Computed values

We ran PBE on BInP2 (R3m) and found that its V/N is 18.5 Å3/atom.
When Al4GaP4Sb (Cm) is calculated with PET-MAD-S 1.6 (machine-learned potential), the V/N is 22.0 Å3/atom.